First-principles data

Cu2WS2Se2, sheet, -1.6% biaxial strain in its plane by HSEsol (remark: doubtful: the step to a band edge, which was taken from another method's bands, may not hold here) → calculated energy gap 2.23 eV
SnGeSeTe (Pmc2₁) by mBJ → calculated energy gap 0.72 eV